Calculated properties

Within MACE-MPA-0 (machine-learned potential), Ni2CoFe2 (R-3m) (+1.5% biaxial strain in the (0001) plane) is found to have a volume of 11.7 Å³ per atom.
BaSrTiSnO6 (I-4) was studied in SevenNet-l3i5 (machine-learned potential), where its E_f equals -2.65 eV per atom.
WTiSi4 (F222) (+0.8% biaxial strain in the (001) plane) was studied in PET-OMAD-S (machine-learned potential), where its volume equals 13.7 Å³ per atom.
Within GGA-PBEsol, Fe3Ru3Lu2Si4 (P2/m) is found to have a net magnetic moment μ of 0.34 μ_B/atom.
Within PBE0@PBE, Al3PAsSb (P3m1) (+2.25% shear strain between [0001] and [11-20]) is found to have a calculated Eg (direct) of 2.057 eV.
SnZr3O8 (R-3) was studied in GGA-PBEsol, where its lattice parameter along the a axis equals 7.241 Å, its c lattice constant equals 9.109 Å, its crystallographic density Dx equals 6.268 g/cm³ and its average nearest-neighbor distance equals 2.084 Å.
Within optB88-vdW, SbTaBi2Br2 (P-6m2) is found to have a DOS near EF (about ±0.2 eV) of 0.508 states/eV per atom.
Within LDA, Au3Pd2 (P4/mmm) is found to have a volume of 15.7 Å³ per atom.